Relaxed structures from a DFT study of Si2H6 adsorbed on Si-terminated tetragonal WSi2(112) precovered with 9.6 CO per nm²

They can include metastable forms and reference structures, such as a clean host or a free molecule. Learned potentials proposed many of the starting structures, and made any amorphous part.

A slab (C12H6O12Si62W24), relaxed in rev-vdW-DF2 with the first 48 atoms held:
116
Lattice="12.8777 0 0 -3.2607 9.6582 0 0 0 30" pbc="T T F"
Si 3.079 3.092 6
Si 9.518 3.092 6
Si -0.154 6.311 6
Si 6.285 6.311 6
Si 3.051 9.531 6
Si 9.49 9.531 6
Si 5.51 2.3 6.67
Si 11.949 2.3 6.67
Si 2.276 5.519 6.67
Si 8.715 5.519 6.67
Si -0.957 8.739 6.67
Si 5.482 8.739 6.67
W 1.479 1.485 7.321
W 7.918 1.485 7.321
W 4.685 4.705 7.321
W 11.124 4.705 7.321
W 1.451 7.924 7.321
W 7.89 7.924 7.321
Si 3.887 0.671 7.973
Si 10.326 0.671 7.973
Si 0.654 3.89 7.973
Si 7.093 3.89 7.973
Si 3.86 7.109 7.973
Si 10.299 7.109 7.973
Si 3.085 3.098 8.643
Si 9.524 3.098 8.643
Si -0.148 6.317 8.643
Si 6.29 6.317 8.643
Si 3.057 9.537 8.643
Si 9.496 9.537 8.643
W 5.493 2.283 9.294
W 11.932 2.283 9.294
W 2.26 5.503 9.294
W 8.699 5.503 9.294
W -0.973 8.722 9.294
W 5.465 8.722 9.294
Si 1.462 1.468 9.946
Si 7.901 1.468 9.946
Si 4.668 4.688 9.946
Si 11.107 4.688 9.946
Si 1.435 7.907 9.946
Si 7.874 7.907 9.946
Si 3.893 0.676 10.616
Si 10.332 0.676 10.616
Si 0.66 3.896 10.616
Si 7.099 3.896 10.616
Si 3.866 7.115 10.616
Si 10.304 7.115 10.616
W 3.098 3.104 11.309
W 9.501 3.052 11.327
W -0.175 6.308 11.347
W 6.285 6.302 11.302
W 3.034 9.519 11.307
W 9.483 9.541 11.308
Si 8.778 5.43 11.831
Si 5.502 2.272 11.916
Si 11.956 2.287 11.943
Si 2.244 5.516 11.912
Si 5.395 8.744 11.934
Si -0.995 8.752 11.965
Si 7.789 8.088 12.339
Si 4.679 4.758 12.57
Si 7.906 1.482 12.722
Si 11.085 4.671 12.745
Si 1.441 7.93 12.705
Si 1.365 1.397 12.943
W 3.931 0.663 13.335
W 10.263 7.115 13.256
W 10.328 0.716 13.351
W 7.066 3.939 13.369
W 0.625 3.984 13.374
W 3.885 7.152 13.371
Si 3.025 3.045 13.83
Si 7.678 6.306 13.827
Si 6.336 0.009 13.905
Si 9.524 3.178 13.943
Si -0.186 6.358 13.927
Si 9.121 9.184 14.053
Si 2.576 5.3 14.547
Si 6.073 8.021 14.472
Si 5.373 2.519 14.579
Si -1.162 8.882 14.616
Si 12.063 2.269 14.71
C 0.806 0.568 14.797
Si 5.319 5.551 14.945
C 10.122 6.471 15.148
C 9.604 0.731 15.226
C 3.31 7.685 15.231
C 3.661 0.722 15.336
C 7.603 3.872 15.311
C 0.466 4.272 15.378
C -0.156 7.557 15.619
O 0.362 1.512 15.722
C 10.688 3.188 15.698
C 6.273 1.352 15.805
C 3.748 4.827 16.029
C 6.046 7.075 16.177
O 9.249 0.766 16.337
O 10.046 6.148 16.262
O 3.061 7.884 16.356
H 8.577 8.835 16.445
O 3.542 0.832 16.497
O 7.778 3.922 16.463
O 0.389 4.414 16.534
O 0.232 7.336 16.716
O 10.434 3.481 16.814
O 6.514 1.04 16.901
O 3.673 4.381 17.131
O 6.299 7.125 17.333
H -2.171 8.907 17.537
Si 9.236 8.873 17.818
H -0.467 2.314 18.543
H 8.903 7.58 18.478
Si 11.828 1.062 19.097
H 10.341 1.155 19.134
H 12.346 0.84 20.479

A slab (C12H6O12Si62W24), relaxed in rev-vdW-DF2 with the first 48 atoms held:
116
Lattice="12.8777 0 0 -3.2607 9.6582 0 0 0 30" pbc="T T F"
Si 3.079 3.092 6
Si 9.518 3.092 6
Si -0.154 6.311 6
Si 6.285 6.311 6
Si 3.051 9.531 6
Si 9.49 9.531 6
Si 5.51 2.3 6.67
Si 11.949 2.3 6.67
Si 2.276 5.519 6.67
Si 8.715 5.519 6.67
Si -0.957 8.739 6.67
Si 5.482 8.739 6.67
W 1.479 1.485 7.321
W 7.918 1.485 7.321
W 4.685 4.705 7.321
W 11.124 4.705 7.321
W 1.451 7.924 7.321
W 7.89 7.924 7.321
Si 3.887 0.671 7.973
Si 10.326 0.671 7.973
Si 0.654 3.89 7.973
Si 7.093 3.89 7.973
Si 3.86 7.109 7.973
Si 10.299 7.109 7.973
Si 3.085 3.098 8.643
Si 9.524 3.098 8.643
Si -0.148 6.317 8.643
Si 6.29 6.317 8.643
Si 3.057 9.537 8.643
Si 9.496 9.537 8.643
W 5.493 2.283 9.294
W 11.932 2.283 9.294
W 2.26 5.503 9.294
W 8.699 5.503 9.294
W -0.973 8.722 9.294
W 5.465 8.722 9.294
Si 1.462 1.468 9.946
Si 7.901 1.468 9.946
Si 4.668 4.688 9.946
Si 11.107 4.688 9.946
Si 1.435 7.907 9.946
Si 7.874 7.907 9.946
Si 3.893 0.676 10.616
Si 10.332 0.676 10.616
Si 0.66 3.896 10.616
Si 7.099 3.896 10.616
Si 3.866 7.115 10.616
Si 10.304 7.115 10.616
W -0.175 6.303 11.22
W 3.099 3.074 11.314
W 9.536 3.066 11.303
W 6.258 6.306 11.315
W 3.062 9.543 11.284
W 9.466 9.533 11.316
Si 5.519 2.281 11.937
Si 11.935 2.309 11.863
Si -0.909 8.698 11.921
Si 5.453 8.719 11.921
Si 8.741 5.491 12.009
Si 2.197 5.567 11.972
Si 7.967 1.454 12.643
Si 4.668 4.688 12.6
Si 1.467 1.464 12.662
Si 11.184 4.78 12.673
Si 7.895 7.874 12.662
Si 1.191 7.737 13.031
W 0.706 3.842 13.161
W 7.17 3.861 13.211
W 10.339 7.168 13.217
W 3.817 7.197 13.332
W 10.387 0.708 13.412
W 3.907 0.753 13.355
Si 9.546 3.136 13.834
Si 3.011 9.589 13.761
Si 3.029 3.094 13.861
Si 9.447 9.499 13.855
Si 6.27 6.076 13.967
Si -0.718 2.379 14.529
Si 5.94 8.297 14.528
Si -0.435 6.582 14.56
Si -1.251 9.089 14.575
Si 5.576 2.645 14.731
C 0.78 5.16 14.74
Si 3.239 5.204 14.885
C 9.457 6.858 15.002
C 7.811 4.046 15.101
C 3.111 7.7 15.135
C 6.707 1.177 15.315
C 10.88 3.636 15.285
C 3.961 0.647 15.374
C 10.117 0.86 15.407
O 1.71 5.332 15.703
C 0.197 1.91 16.14
O 10.889 4.465 16.146
Si 5.151 5.641 16.131
O 8.96 6.818 16.052
C -0.687 7.776 16.077
O 2.666 7.957 16.195
O 7.326 0.889 16.296
O 8.026 4.12 16.253
C 5.737 7.617 16.419
O 4.015 0.653 16.54
C 5.316 3.662 16.51
O 10.091 0.994 16.563
O 0.758 1.93 17.139
O -0.721 7.804 17.262
O 5.978 8.071 17.491
O 5.11 3.146 17.566
H 4.453 5.807 17.84
H 3.584 9.133 18.931
H 1.527 7.784 18.96
Si 4.115 6.013 19.35
Si 2.87 7.993 19.565
H 3.351 4.784 19.706
H 5.444 6.011 20.024
H 2.727 8.231 21.033

A slab (C12H6O12Si62W24), relaxed in rev-vdW-DF2 with the first 48 atoms held:
116
Lattice="12.8777 0 0 -3.2607 9.6582 0 0 0 30" pbc="T T F"
Si 3.079 3.092 6
Si 9.518 3.092 6
Si -0.154 6.311 6
Si 6.284 6.311 6
Si 3.051 9.531 6
Si 9.49 9.531 6
Si 5.51 2.3 6.67
Si 11.949 2.3 6.67
Si 2.276 5.52 6.67
Si 8.715 5.52 6.67
Si -0.957 8.739 6.67
Si 5.482 8.739 6.67
W 1.479 1.485 7.322
W 7.918 1.485 7.322
W 4.685 4.705 7.322
W 11.124 4.705 7.322
W 1.451 7.924 7.322
W 7.89 7.924 7.322
Si 3.887 0.671 7.973
Si 10.326 0.671 7.973
Si 0.654 3.89 7.973
Si 7.093 3.89 7.973
Si 3.86 7.109 7.973
Si 10.298 7.109 7.973
Si 3.085 3.098 8.643
Si 9.524 3.098 8.643
Si -0.148 6.317 8.643
Si 6.29 6.317 8.643
Si 3.057 9.537 8.643
Si 9.496 9.537 8.643
W 5.493 2.283 9.294
W 11.932 2.283 9.294
W 2.26 5.503 9.294
W 8.699 5.503 9.294
W -0.973 8.722 9.294
W 5.465 8.722 9.294
Si 1.462 1.468 9.946
Si 7.901 1.468 9.946
Si 4.668 4.688 9.946
Si 11.107 4.688 9.946
Si 1.435 7.907 9.946
Si 7.874 7.907 9.946
Si 3.893 0.676 10.616
Si 10.332 0.676 10.616
Si 0.66 3.896 10.616
Si 7.099 3.896 10.616
Si 3.866 7.115 10.616
Si 10.304 7.115 10.616
W 9.496 9.546 11.242
W 3.068 3.091 11.335
W 9.499 3.059 11.331
W 6.304 6.305 11.309
W 3.031 9.523 11.307
W -0.169 6.298 11.361
Si 8.775 5.436 11.827
Si 5.492 2.273 11.921
Si 11.926 2.276 11.944
Si 2.253 5.515 11.928
Si -1.012 8.704 11.935
Si 5.435 8.742 11.931
Si 7.902 8.098 12.423
Si 4.684 4.773 12.574
Si 1.407 1.479 12.696
Si 7.917 1.455 12.733
Si 11.097 4.722 12.742
Si 1.441 7.962 12.707
W 3.852 0.695 13.347
W 10.367 0.693 13.329
W 10.19 7.107 13.27
W 3.908 7.173 13.318
W 0.622 3.921 13.371
W 7.059 3.901 13.37
Si 7.685 6.267 13.842
Si 6.288 0.045 13.899
Si 3.017 3.164 13.873
Si 9.535 3.164 13.893
Si -0.084 6.402 13.982
Si -1.301 8.964 14.427
Si 6.11 7.967 14.469
Si 9.199 9.243 14.514
Si 12.11 2.116 14.614
Si 5.322 2.534 14.573
Si 2.314 5.607 14.553
Si 5.201 5.505 14.922
C 10.126 6.365 15.126
C 9.539 0.698 15.165
C 3.409 7.831 15.174
C 3.462 0.885 15.322
C 7.615 3.851 15.309
C 0.489 4.034 15.395
C 10.774 3.103 15.639
C -0.378 7.763 15.655
C 6.138 1.421 15.886
C -0.145 0.816 16.021
C 3.555 4.893 15.953
O 10.109 5.986 16.225
C 5.977 6.997 16.165
O 9.117 0.754 16.252
O 3.181 7.996 16.315
O 3.264 1.032 16.466
O 7.811 3.898 16.457
O 0.473 4.132 16.555
O 10.494 3.331 16.756
O -0.054 7.569 16.77
O 6.31 1.079 16.982
O 3.431 4.422 17.041
O 0.283 0.957 17.121
H 8.659 8.101 17.142
O 6.147 7.009 17.335
Si 8.85 8.008 18.631
H -2.583 8.256 18.912
H 8.511 6.612 19.035
H 10.955 1.282 19.108
H 6.025 9.214 19.464
Si 7.456 9.581 19.677
H 7.737 9.615 21.142

A slab (C12O12Si60W24), relaxed in rev-vdW-DF2 with the first 48 atoms held:
108
Lattice="12.8777 0 0 -3.2607 9.6582 0 0 0 30" pbc="T T F"
Si 3.079 3.092 6
Si 9.518 3.092 6
Si -0.154 6.311 6
Si 6.285 6.311 6
Si 3.051 9.531 6
Si 9.49 9.531 6
Si 5.51 2.3 6.67
Si 11.949 2.3 6.67
Si 2.276 5.519 6.67
Si 8.715 5.519 6.67
Si -0.957 8.739 6.67
Si 5.482 8.739 6.67
W 1.479 1.485 7.321
W 7.918 1.485 7.321
W 4.685 4.705 7.321
W 11.124 4.705 7.321
W 1.451 7.924 7.321
W 7.89 7.924 7.321
Si 3.887 0.671 7.973
Si 10.326 0.671 7.973
Si 0.654 3.89 7.973
Si 7.093 3.89 7.973
Si 3.86 7.109 7.973
Si 10.299 7.109 7.973
Si 3.085 3.098 8.643
Si 9.524 3.098 8.643
Si -0.148 6.317 8.643
Si 6.29 6.317 8.643
Si 3.057 9.537 8.643
Si 9.496 9.537 8.643
W 5.493 2.283 9.294
W 11.932 2.283 9.294
W 2.26 5.503 9.294
W 8.699 5.503 9.294
W -0.973 8.722 9.294
W 5.465 8.722 9.294
Si 1.462 1.468 9.946
Si 7.901 1.468 9.946
Si 4.668 4.688 9.946
Si 11.107 4.688 9.946
Si 1.435 7.907 9.946
Si 7.874 7.907 9.946
Si 3.893 0.676 10.616
Si 10.332 0.676 10.616
Si 0.66 3.896 10.616
Si 7.099 3.896 10.616
Si 3.866 7.115 10.616
Si 10.304 7.115 10.616
W 3.08 3.089 11.337
W 9.499 3.058 11.329
W 6.285 6.303 11.308
W 3.03 9.519 11.317
W 9.478 9.546 11.292
W -0.172 6.294 11.351
Si 8.781 5.438 11.84
Si 5.503 2.268 11.94
Si 11.927 2.296 11.935
Si 2.245 5.52 11.916
Si 5.403 8.742 11.931
Si -0.988 8.725 11.964
Si 7.81 8.086 12.375
Si 4.684 4.755 12.596
Si 1.433 1.459 12.721
Si 7.923 1.478 12.717
Si 11.09 4.691 12.748
Si 1.427 7.926 12.719
W 10.35 0.727 13.348
W 10.267 7.136 13.252
W 3.898 0.667 13.358
W 0.642 3.946 13.379
W 7.081 3.932 13.354
W 3.88 7.158 13.38
Si 7.652 6.304 13.836
Si 3.029 3.021 13.877
Si 9.535 3.149 13.928
Si -0.21 6.354 13.935
Si 3.066 9.652 13.891
Si 9.236 9.299 13.978
Si 2.613 5.275 14.546
Si 6.062 8.065 14.459
Si 5.386 2.542 14.615
Si -0.736 2.244 14.719
Si -1.211 8.938 14.675
Si 5.338 5.595 14.979
C 9.983 6.643 15.19
C 3.274 7.667 15.235
C 0.63 0.307 15.307
C 9.845 0.686 15.303
C 7.642 3.868 15.29
C 3.728 0.698 15.367
C 0.532 4.306 15.379
C 10.768 3.267 15.641
C -0.191 7.577 15.636
C 6.406 1.287 15.672
O 0.332 1.499 15.884
C 3.762 4.855 16.058
C 6.106 7.119 16.175
O 9.837 6.428 16.321
O 9.64 0.718 16.448
O 7.824 3.913 16.441
O 2.995 7.87 16.352
O 3.677 0.785 16.534
O 0.464 4.442 16.536
O 6.814 1.007 16.733
O 10.541 3.69 16.718
O 0.139 7.322 16.742
O 3.682 4.444 17.171
O 6.472 7.182 17.298
